{"formula": "hydroxylated anatase TiO2 (001) surface, terminal OH density 4.7 nm⁻², following replacement of 1.6 OH nm⁻² by F", "case": "periodic surface cell, 1.28 nm² in area", "xc": "r²SCAN+rVV10", "remark": "a rebuilt layer, which a real surface needn't reach; from a provisional projection", "arithmetic mean of the F-Ti ICOHP over added F atoms bonded to 1 Ti [eV]": -5.44, "mean ICOBI per F–Ti bond, added F with 1 Ti neighbours": 0.76}
{"formula": "initially clean TiN(100) after adsorption of 5.6 F atoms per nm²", "case": "periodic surface cell, 0.71 nm² in area", "xc": "r²SCAN+rVV10", "remark": "from a provisional projection", "arithmetic mean of the F-Ti ICOHP over added F atoms bonded to 1 Ti [eV]": -6.33, "mean ICOBI per F–Ti bond, added F with 1 Ti neighbours": 0.91}